1. CdMgGe₂P₄ in #82: HSE06+D3(BJ) (remark: doubtful: it includes the strain energy of another functional's geometry) mixing enthalpy with respect to I4̄2d CdGeP₂ and I4̄2d MgGeP₂ -2.731 meV/atom